Calculated properties

(2 2 1)-oriented TaFeOsAl surface (F-43m, #216), nonmagnetic calculation by r²SCAN (remark: may be polar) → γ_surf 3.55 J/m2
PdPtIn2 (Cmcm), (131) surface by r²SCAN → WF 4.51 eV
Ba3MgCdAs2Se2 (R3m, #160) by r²SCAN → r2SCAN high-frequency relative permittivity 6.91
MoIr2 (Cmcm, #63) by r²SCAN → mass density 18.35 g/cm3, energy above the lowest-energy combination of other phases -11 meV per atom, cohesive energy 6.99 eV/atom, electronic density of states at the Fermi level N(EF) 0.54 per eV per atom
(1 1 2)-oriented Tm3AlO6 surface (P21/c, #14) by r²SCAN (remark: 4f levels left out) → valence band maximum below the vacuum level 6.25 eV
YAcSe3 (Cmcm), (011) surface by r2SCAN+rVV10 → γ_surf 0.70 J/m2
GaAl4N5 (P63mc), (10-11) surface by r2SCAN+rVV10 (remark: may be polar) → γ_surf 2.86 J/m2
CaTiN2 (I-42d, #122) by HSE06 → calculated band gap 3.78 eV
TlHf9TaO21 (P-1, #2) by r²SCAN → shear elastic modulus 71 GPa, elastic modulus 180 GPa
CdCO3·H2O (C2/c, #15) by r2SCAN+rVV10 → formation energy -1.30 eV/atom
CdIn30TcSe40S8 (P1) by r2SCAN+rVV10 → calculated band gap 0.53 eV
(11-26)-oriented PdHfTi2S6 surface (R-3, #148) by r²SCAN → WF 5.64 eV